According to r2SCAN, the neutral V_Cu defect in MgTiCu4In2 (P4/mmm, #123) (32-atom cell) has a max. displacement of host atoms of 0.098 Å.

According to HSE06, Nb2Ni3Si (P63/mmc) has a N(E) within ~0.4 eV of EF of 0.939 states/eV per atom.

When CaGa4 (I4/mmm) is measured, a = 4.365, c = 10.65 Å (BaAl4 type). According to r2SCAN, CaGa4 (I4/mmm, #139) has a cell length a of 4.323 Å, a lattice constant c of 10.62 Å, a calculated density of 5.335 g/cc, a mean NN distance of 2.675 Å and a minimum distance between any two atoms of 2.449 Å.

According to PBEsol, the neutral C_i defect in BaSr2Mg (C2/m, #12) (32-atom cell) has a N(E) within ~0.4 eV of EF of 1.148 states/eV per atom.

At the HSE06 level, the Fe_Ga defect (site 1 of 2) in In2GaAs3 (R3, #146) (1 in 4) (remark: doubtful: it includes the strain energy of another functional's geometry) shows a substitution energy of 1.27 eV.

According to r2SCAN, the (10-10) surface of Ca2VIr3 (P63/mmc) (9.5 Å film) has a work function φ of 3.05 eV.

According to HISS, Ba3FeSn2O9 (P-3m1) has a calculated energy band gap of 0.00 eV.

At the vdW-DF-C09 level, the SrCaSi(110) surface (F-43m, #216) (10.4 Å film) (remark: doubtful: it includes the strain energy of another functional's geometry) shows a surface formation energy of 0.85 J/m².

According to optB88-vdW, WN2 (P6422, #181) has a calculated direct gap Eg,dir of 1.079 eV.

According to r2SCAN, the Cs2TcBr4I2(101) surface (I4/mmm, #139) (12.4 Å film) has a mean NN distance of 2.841 Å, a distance between the top and bottom atomic planes of the slab of 9.753 Å and a minimum distance between any two atoms of 2.523 Å.

According to LDA, the Mn3Co(0001) surface (P63/mmc, #194) (5.8 Å film) (remark: doubtful) has a magnetic moment per atom of 0.80 Bohr magnetons per atom.

At the PBEsol level, the U2RhC2(001) surface (I4/mmm, #139) (6.2 Å film) shows a surface formation energy of 2.26 J/m².